Crystal	Space group	Case	Theory	Remark	Result
AgBa₂SbO₆(100) surface	I4/m	film 5.6 angstroms in thickness	HSE06	-	electron affinity 4.8 eV
In2GaSb3	P3m1	neutral Sb vacancy (site 3 of 6), 36-atom cell, from the pure elements	PBEsol	doubtful	formation energy 2.2 eV
Sr₃Li₄Ge₂N₆	C2/m	C_N defect (5-fold site), 1-in-18 replacement	SevenNet-0+D3(BJ) (machine-learned potential)	-	substitution energy 2.1 eV
Y4As3Te	Pmmm	neutral Te vacancy, 32-atom cell	LDA	-	density of states within about 0.4 eV of the Fermi level 0.286 states/eV per atom
Mo₃Nb₂Ta	Pmma	-	PBEsol	-	bulk modulus 235 GPa
Sr₂RbCsSb₂	P4mm	-	HSE06	-	transverse speed of sound in a polycrystal 1.352 km/s; elastic Debye temperature 124.5 K
RuY₃O₇	C222₁	Ir_Ru defect, 1-in-4 replacement	r2SCAN	not the ground state	lattice constant a 7.414 Å; lattice constant b 10.42 Å; lattice constant c 7.360 Å; mean distance from the doped site to its 6 nearest neighbours 1.961 Å; change in volume per atom 0.041 %
Ag₂Pd₆B(111) surface	Fm3̄m	film 4.6 angstroms in thickness	r²SCAN+SOC	doubtful: it includes the strain energy of another functional's geometry	surface energy 1.3 J/m²
PtRu₄Sc₅(101) surface	P4/mmm	film 12.5 angstroms in thickness	PBEsol	-	work function 3.5 eV
Fe3Ge	Fm-3m	Sb substituting for Fe (next to 8 Fe), 1 in 24	r²SCAN-L	doubtful: it includes the strain energy of another functional's geometry	substitution energy 2.9 eV
AuZr₈(100) surface	I4/mmm	film 4.8 angstroms in thickness	PBEsol	-	surface energy 1.9 J/m²
ordered Na₀.₅Li₀.₅O(112̄0) surface	P6₃/mmc	film 4.9 angstroms in thickness	r²SCAN+D4	-	surface energy 0.9 J/m²
Ta4FeCu	P4/mcc	Al substituting for Fe, 1 in 4	MS-B86bl	doubtful: it includes the strain energy of another functional's geometry	substitution energy 0.1 eV
GaTi₄Ge₇	C2	Ga_Ge× defect (site 5 of 5), 48-atom simulation cell, with respect to the elemental phases	PET-OMat-S (machine-learned potential)	-	formation energy -0.1 eV
Pd₃Co₅(112̄0) surface	P3m1	film 5.2 angstroms in thickness	HSE06	doubtful: the run may have ended in a false, metastable or unconverged electronic or spin state	work function 4.5 eV
Ba2Sr6Au	Fm-3m	(111) surface, 21.1 Å film	r2SCAN	-	work function 2.5 eV
BaGa2Ge2	Cmcm	-	HSE06	-	density of states within about 0.2 eV of the Fermi level 0.098 states/eV per atom
Mg2AgPd3Al4	P1	-	AM05	doubtful: it includes the strain energy of another functional's geometry	formation energy -0.5 eV per atom
NiCaBa(010) surface	P2₁/m	film 4.2 angstroms in thickness	PET-OMat-S (machine-learned potential)	-	surface energy 0.4 J/m²
PtCo₂Fe₆	Immm	-	PBEsol	-	density of states within about 0.4 eV of the Fermi level 0.780 states/eV per atom; spin polarisation near the Fermi level -45.83 %; largest spin moment on one atom 2.733 μB
TiMn₂S₄(010) surface	Cm	film 4.8 angstroms in thickness	PBEsol	-	mean distance to the nearest neighbour 2.191 Å; distance between the film's outermost nuclei 5.661 Å; shortest distance between two atoms 2.145 Å
orthorhombic ZnGeN₂(010) surface	Pna2₁	film 12.8 angstroms in thickness	vdW-DF-cx	doubtful: it includes the strain energy of another functional's geometry	surface energy 2.0 J/m²
BiSnCuAu	P3m1	-	PET-MAD-S 1.6 (machine-learned potential)	-	bulk modulus 82 GPa
Ga₂Al₂₂Hf₉Sc₃	P1	near pair	HSE06	doubtful: it includes the strain energy of another functional's geometry	interaction energy of the pair (negative for attraction) -0.023 eV
GaMo₂C MAX phase	-	-	rMS-RPBEl	-	density of states within about 0.4 eV of the Fermi level 0.570 states/eV per atom
RhYMg	P31m	Zr_Y defect, 1-in-9 replacement	r²SCAN-L	doubtful: it includes the strain energy of another functional's geometry	substitution energy 0.6 eV
Ni₂PtCo₃	-	slab model of the (100) surface, slab thickness of about 11 Å, indexed in the ordered cell, Ni atoms nearest the surface replaced with Pd	HISS	-	magnetic moment 1.3 μB per atom
Ni₅MnP	P4/mmm	Cu_Ni defect (11-fold site), 1-in-20 replacement	r2SCAN	-	density of states within about 0.4 eV of the Fermi level 0.558 states/eV per atom; spin polarisation near the Fermi level 8.60 %; net spin moment of the cell 18.26 μB; largest spin moment on one atom 3.811 μB
NiSrBaF₆	P3m1	-	mBJ	-	magnetic moment 0.2 μB per atom
Al₅P₂As₂Sb	R3m	-	PBEsol	-	lowest optical phonon at the zone centre (negative if imaginary) 43.61 cm⁻¹
K4Re2OCl10	Fmmm	W substituting for Re, 1 in 4	r2SCAN	not the ground state	net spin moment of the cell 5 μB
ordered InAs₀.₂Sb₀.₈(010) surface	Cm	film 9.1 angstroms in thickness	HSE06	-	ionization energy 5.0 eV